{"formula": "Hf₃ZrCN₃", "sg": "R3m", "case": "-1% strain applied along the [0001] axis", "xc": "PET-OMat-S (machine-learned potential)", "atomic volume [Å³/atom]": 12.0}
{"formula": "Mn₃Al", "sg": "I4/mmm", "xc": "DFT-r2SCAN", "mean density of states in a window of roughly ±0.2 eV centred on E_F [states/eV per atom]": 0.563, "average Fermi velocity [10⁵ m/s]": 2.929, "spin polarization around the Fermi energy [%]": -71.27, "largest atomic spin magnetic moment [μ_B]": 3.661}